Calculated properties

1. Co2BiF9 (C2): r²SCAN+U electron effective mass mn* (density of states) 48 m_e, effective density of states in the conduction band at 300 K 8.5e+21 cm⁻³, E(next same-spin CB) − E(lowest CB) 0.03 eV, valence-band hole effective mass 3.9 m_e, density of states effective mass of holes 5.4 m_e, 300 K effective density of valence-band states NV 3.2e+20 cm⁻³
2. potassium lithium sulfate (KLiSO4) (Pna21): r2SCAN electron effective mass mn* (density of states) 0.61 m_e, effective density of states in the conduction band at 300 K 1.2e+19 cm⁻³, gap to the next-higher conduction band 1.37 eV, valence-band hole effective mass 11 m_e, density of states effective mass of holes 9.4 m_e, 300 K effective density of valence-band states NV 7.2e+20 cm⁻³
3. MnC5O5I (Cmcm): r²SCAN+U+rVV10 electron effective mass mn* (density of states) 2.4 m_e, effective density of states in the conduction band at 300 K 9.3e+19 cm⁻³, gap to the next-higher conduction band 0.11 eV, valence-band hole effective mass 10 m_e, density of states effective mass of holes 9.5 m_e, 300 K effective density of valence-band states NV 7.4e+20 cm⁻³
4. TiOF2 (C2221): r²SCAN+rVV10 electron effective mass mn* (density of states) 20 m_e, effective density of states in the conduction band at 300 K 2.2e+21 cm⁻³, gap to the next-higher conduction band 0.00 eV, valence-band hole effective mass 8.5 m_e, density of states effective mass of holes 15 m_e, 300 K effective density of valence-band states NV 1.5e+21 cm⁻³
5. AlCoNbLi (F-43m): r2SCAN electron effective mass mn* (density of states) 0.84 m_e, effective density of states in the conduction band at 300 K 1.9e+19 cm⁻³, gap to the next-higher conduction band 0.14 eV, valence-band hole effective mass 0.40 m_e, density of states effective mass of holes 1.4 m_e, 300 K effective density of valence-band states NV 4.2e+19 cm⁻³
6. AlGaNiO4 (Imma): r²SCAN+U electron effective mass mn* (density of states) 0.35 m_e, effective density of states in the conduction band at 300 K 5.1e+18 cm⁻³, E(next same-spin CB) − E(lowest CB) 1.14 eV, valence-band hole effective mass 2.4 m_e, density of states effective mass of holes 5.1 m_e, 300 K effective density of valence-band states NV 2.9e+20 cm⁻³
7. RuSc2LiO6 (P21/c): r2SCAN electron effective mass mn* (density of states) 7.6 m_e, effective density of states in the conduction band at 300 K 5.3e+20 cm⁻³, E(next same-spin CB) − E(lowest CB) 0.05 eV, valence-band hole effective mass 3.5 m_e, density of states effective mass of holes 4.2 m_e, 300 K effective density of valence-band states NV 2.2e+20 cm⁻³
8. CuFrBr3 (I4/mmm): r²SCAN+rVV10 electron effective mass mn* (density of states) 2.2 m_e, effective density of states in the conduction band at 300 K 8.2e+19 cm⁻³, gap to the next-higher conduction band 3.77 eV, valence-band hole effective mass 0.35 m_e, density of states effective mass of holes 1.7 m_e, 300 K effective density of valence-band states NV 5.7e+19 cm⁻³
9. RbBSe3 (P21/c): r²SCAN+rVV10 electron effective mass mn* (density of states) 2.5 m_e, effective density of states in the conduction band at 300 K 9.8e+19 cm⁻³, gap to the next-higher conduction band 0.01 eV, valence-band hole effective mass 1.3 m_e, density of states effective mass of holes 1.8 m_e, 300 K effective density of valence-band states NV 6.3e+19 cm⁻³
10. NpIn2HgBr6 (R3): r²SCAN+rVV10 electron effective mass mn* (density of states) 15 m_e, effective density of states in the conduction band at 300 K 1.4e+21 cm⁻³, E(next same-spin CB) − E(lowest CB) 0.01 eV, valence-band hole effective mass 1.5 m_e, density of states effective mass of holes 1.6 m_e, 300 K effective density of valence-band states NV 5e+19 cm⁻³
11. lanthanum gallium garnet (La3Ga5O12) (Ia-3d): r2SCAN electron effective mass mn* (density of states) 0.35 m_e, effective density of states in the conduction band at 300 K 5.2e+18 cm⁻³, gap to the next-higher conduction band 0.89 eV, valence-band hole effective mass 4.2 m_e, density of states effective mass of holes 3.4 m_e, 300 K effective density of valence-band states NV 1.6e+20 cm⁻³
12. TeSO4 (Cc): r2SCAN electron effective mass mn* (density of states) 2.8 m_e, effective density of states in the conduction band at 300 K 1.1e+20 cm⁻³, gap to the next-higher conduction band 0.03 eV, valence-band hole effective mass 3.2 m_e, density of states effective mass of holes 5.2 m_e, 300 K effective density of valence-band states NV 3e+20 cm⁻³